crystal & symmetry & case & theory & remark & result \\
\hline
α-Al2O3 & R-3c & Ca on Al's site next to Ca on Al's site, charge -1, spin 1/2, about C1 symmetry, nucleus: O with 3 Al at 1.85 to 1.96 Å and 1 Ca at 2.40 Å, 2.2 Å from the atom with the most spin & DD-PBE0 on HSE06 geometries & - & isotropic ¹⁷O HFCC -66.5 MHz; ¹⁷O anisotropic hfi parameter (A∥ − a)/2 -70.5 MHz; ¹⁷O CQ -6.70 MHz; N↑ − N↓ in the atom's Voronoi cell 0.424 electrons \\
monoclinic ZrO2 & P2_1/c, monoclinic & Pb dopant on a Zr site (PbZr), charge -1, spin 1/2, about C1 symmetry, nucleus: O with 2 Zr at 1.99 to 2.10 Å and 1 Pb at 2.17 Å, 2.17 Å from the atom with the most spin & DFT-HSE06 & this charge is never the stable one & isotropic ¹⁷O HFCC -60.8 MHz; ¹⁷O anisotropic hfi parameter (A∥ − a)/2 -16.4 MHz; ¹⁷O CQ -2.07 MHz; ηQ 0.37; N↑ − N↓ in the atom's Voronoi cell 0.099 electrons; PAW-sphere s spin population of the atom 0.007 electrons \\
HfO2 & Pca2_1, orthorhombic & Ti-vacancy pair (TiHf–VO), charge -2, spin 1, on the O site with 4 Hf at a mean 2.18 Å, about C1 symmetry, nucleus: O with 2 Hf at 2.04 Å and 1 Ti at 2.19 Å, 2.19 Å from the atom with the most spin & DFT-HSE06 & the electron may be partly the host's own & isotropic ¹⁷O HFCC 2.63 MHz; ¹⁷O anisotropic hfi parameter (A∥ − a)/2 0.35 MHz; N↑ − N↓ in the atom's Voronoi cell 0.028 electrons; PAW-sphere s spin population of the atom -0.001 electrons; net p-electron spin within the atom's projector augmented-wave sphere -0.002 electrons \\
HfZrO4 & Pc & W on Hf's site next to interstitial H, polar orthorhombic phase, Hf and Zr in alternate (001) planes, charge +1, spin 1, about C1 symmetry, nucleus: O with 1 W at 2.07 Å, 2 Zr at 2.14 to 2.26 Å and 1 Hf at 2.24 Å, 2.07 Å from the atom with the most spin & PBEsol on HSE06 geometries & - & isotropic ¹⁷O HFCC 0.91 MHz; ¹⁷O anisotropic hfi parameter (A∥ − a)/2 2.70 MHz; ¹⁷O CQ -2.43 MHz; N↑ − N↓ in the atom's Voronoi cell 0.073 electrons \\
monoclinic Ga2O3 & - & Ca-Ti pair (CaGa–TiGa), charge +1, spin 1/2, on the Ga site with 6 O at a mean 2.00 Å and the Ga site with 6 O at a mean 2.00 Å, about C1 symmetry, nucleus: O with 3 Ga at 1.84 to 1.97 Å, 2.79 Å from the atom with the most spin & r2SCAN on HSE06 geometries & in a test radical the isotropic part was over 25% off the all-electron value & isotropic ¹⁷O HFCC -19.0 MHz; ¹⁷O anisotropic hfi parameter (A∥ − a)/2 -16.9 MHz \\
InGaZnO4 & P2/m, monoclinic & Au dopant on a Ga site (AuGa), Ga and Zn ordered in rows, charge -1, spin 1/2, about Cs symmetry, nucleus: O with 2 Zn at 1.90 Å, 1 Ga at 1.94 Å and 1 Au at 2.35 Å, 2.35 Å from the atom with the most spin & DD-PBE0 on HSE06 geometries & - & isotropic ¹⁷O HFCC -28.9 MHz; ¹⁷O anisotropic hfi parameter (A∥ − a)/2 -10.3 MHz; ¹⁷O CQ 0.79 MHz; N↑ − N↓ in the atom's Voronoi cell 0.057 electrons \\
MgO & - & Cr dopant on a Mg site (CrMg), charge +2, spin 1, about C2h symmetry, nucleus: O with 1 Cr at 1.92 Å and 5 Mg at 2.14 to 2.35 Å, 1.92 Å from the atom with the most spin, mean of 4 alike & DD-PBE0 on HSE06 geometries & - & isotropic ¹⁷O HFCC 1.04 MHz; ¹⁷O anisotropic hfi parameter (A∥ − a)/2 -3.83 MHz; ¹⁷O CQ -2.93 MHz; N↑ − N↓ in the atom's Voronoi cell -0.011 electrons \\
alpha-quartz SiO2 & P3221 & N on O's site next to Zr on Si's site, charge +2, spin 1/2, about C1 symmetry, nucleus: O with 2 Si at 1.58 to 1.61 Å, 3.45 Å from the atom with the most spin & DFT-HSE06 & - & isotropic ¹⁷O HFCC -1.89 MHz; ¹⁷O anisotropic hfi parameter (A∥ − a)/2 -2.52 MHz; ¹⁷O CQ -5.20 MHz; ηQ 0.24; N↑ − N↓ in the atom's Voronoi cell 0.012 electrons; net p-electron spin within the atom's projector augmented-wave sphere 0.011 electrons \\
bixbyite Y2O3 & - & Ge-Ge pair (GeY–GeY), charge +1, spin 1/2, on the Y site with 6 O at a mean 2.28 Å and the Y site with 6 O at a mean 2.28 Å, about C1 symmetry, nucleus: O with 1 Ge at 1.85 Å and 3 Y at 2.36 to 2.47 Å, 1.85 Å from the atom with the most spin & DD-PBE0 on HSE06 geometries & this charge is never the stable one & isotropic ¹⁷O HFCC -32.6 MHz; ¹⁷O anisotropic hfi parameter (A∥ − a)/2 -10.0 MHz; ¹⁷O CQ -4.98 MHz; N↑ − N↓ in the atom's Voronoi cell 0.060 electrons \\